Simulation summary

Within EAM (force field), tetragonal CoNiTa4 in I422 (+1.5% strain applied along the [001] axis) is found to have a volume of 16 Å³ per atom.
TaMo5 in P2/m was studied in PBEsol, where its volume equals 16 Å³ per atom.